First-principles data

Calculations on Mg13Zn7Sb4O28F4 (space group I-42m) with r²SCAN yield a B0 of 137 GPa.
Calculations on triclinic Li6Be2O5 (space group P-1) with r²SCAN yield a theoretical E_gap of 5.74 eV.
With r²SCAN, we obtain for the (001) surface of ZnPdSe2 (space group P42/mmc) a surface energy γ of 0.50 J m⁻².
Calculations on tetragonal CsPtGa4Ge2 (space group P4/mmm) with r²SCAN yield a cell volume per atom of 23.4 Å³ per atom.
Calculations on orthorhombic MnSbO4 (space group Cmmm) with r²SCAN+U yield a cell volume per atom of 11.4 Å³ per atom.
With r²SCAN+rVV10, we obtain for triclinic CuAlCOCl4 (space group P-1) a shear modulus of 5 GPa and a Young modulus of 12 GPa.
With r²SCAN, we obtain for tetragonal MgZn2Be2Te5 (space group I-4m2) a theoretical E_gap of 2.00 eV.
Calculations on the (001) facet of tetragonal SrLaAlGeO6 (space group P4/nmm) with r²SCAN yield a surface energy γ of 1.35 J m⁻².
Calculations on LiBeAl3Si33C36 (space group Cm) with r²SCAN yield an optical dielectric constant calculated with r2SCAN of 6.72.
Calculations on triclinic Cr2SnF8 (space group P-1) with HSE yield a theoretical E_gap of 3.64 eV.
With r²SCAN+rVV10, we obtain for monoclinic AgBi6Zr6S19Cl5 (space group P21/m) a mean specific surface energy of the Wulff polyhedron of 0.29 J m⁻², a Wulff area fraction of the main facet family of 31 %, a Wulff shape flatness of 1.2, an equilibrium crystal shape (ECS) elongation of 2.48, a sphericity of the equilibrium crystal shape of 0.80 and an E_f of a 5 nm nanoparticle of -1.131 eV per atom.
With HSE, we obtain for monoclinic Zn2ZrTiN4 (space group Pc) a theoretical smallest direct gap of 4.13 eV, a theoretical Eg (with SOC) of 3.63 eV, a ρ of 5.30 g/cc and an energy relative to the most stable decomposition products of 29 meV per atom.
With HSE, we obtain for monoclinic BaTi(PO4)2 (space group C2/m) a theoretical smallest direct gap of 4.49 eV.
Calculations on BaUPt2 (space group Pmmn) with r²SCAN yield a ρ of 11.99 g/cc, an energy relative to the most stable decomposition products of 41 meV per atom, an E_coh of 5.54 eV per atom and a N(EF) of 0.86 per eV per atom.
Calculations on the (112) surface of CoNi3 (space group I4/mmm) with RPBE yield a ΔE_O (RPBE) of 0.22 eV.
With r²SCAN, we obtain for rhombohedral LiAlSn2(BO3)4 (space group R-3) a heat of formation of -2.41 eV per atom.